Computed values

| Crystal | System | Method | Remark | log10 of the reactive sticking coefficient at 300 °C, neglecting site blocking by the layer |
|---|---|---|---|---|
| reaction Ir(EtCp)(cod)* → Ir(cyclo[CCH2CH2CHCHCH2CH2CH])(EtCp)* + H* on Ir(211) precovered with 7.7 NH per nm² | 1.82 nm² cell, cod: 1,5-cyclooctadiene | harmonic transition-state theory on r²SCAN+rVV10//rev-vdW-DF2 | the same calculation in rev-vdW-DF2 missed its lab check on clean surfaces' barriers; any barrier to entering the layer is left out; may be too fast, as any rise to the separated fragments isn't counted | -0.4 |
| surface reaction Rh(CH₂CHCH₂)₃(ads) → Rh(CH₂CHCH₂)₂(ads) + CH₂CHCH₂(ads) on NH-covered Rh(211) (7.9 NH per nm²) | A = 1.78 nm² | harmonic transition-state theory on optB88-vdW//rev-vdW-DF2 | the same calculation in rev-vdW-DF2 missed its lab check on clean surfaces' barriers; may be too fast, as any rise to the separated fragments isn't counted | 0.0 |